Calculated properties

Formula; Symmetry; Case; Method; Remark; Result
FeSbSe; P21/c; As on Se's site; r2SCAN with HSE06 band edges; Its formation energy is below zero at every Fermi level, so either the crystal takes up this defect in bulk, or a competing phase that would limit it isn't listed; "zero-phonon line for hole capture in charge state -1 0.74 eV; relaxation energy for hole capture in charge state -1 0.10 eV; emission maximum assuming radiative hole capture by a center of charge -1 0.64 eV; 300 K emission peak width (FWHM) for capture of a VBM hole by the -1 charge state 0.17 eV"
wurtzite-stannite Cu2GeHgS4 (120); -; Ge-terminated, with CuS beneath, from the bulk band edges; hybrid DFT (HSE06); -; ionization potential (IP) 5.85 eV
Ca2Ge3Ir4Mg (101); No. 115; terminated by a half layer of Ca, with IrGe beneath; DFT (r2SCAN); -; work function φ 3.49 eV
bismuth scandate (BiScO3); No. 15; F-on-O substitution, on the 8f position with (x, y, z) = (0.15, 0.03, 0.83); r2SCAN with HSE06 band edges; -; "unpaired electron number in the q = +1 state 0.00; unpaired electron number in the q = 0 state 1; unpaired electron number in the q = -1 state 0.00"
CaAl3GaO7; No. 15; random mixed crystal; hybrid DFT (HSE06); -; "calculated energy gap including spin-orbit interaction 5.41 eV; calculated Eg bowing factor 0.42 eV"
Al4Ga2O9 (0001); No. 165; Al-terminated, with 3 O and Al beneath, from the bulk band edges; hybrid DFT (HSE06); -; ionization potential (IP) 7.52 eV
CuO10P2Ti2 (10-1); No. 14; TiO2-terminated, with O beneath; DFT (r2SCAN); -; outward relaxation of surface Ti atoms relative to the slab center -0.72 angstrom
NTiV2 (001); No. 129; TiN-terminated, with V beneath; DFT (r2SCAN); -; local magnetic moment of the topmost V atoms 1.15 μB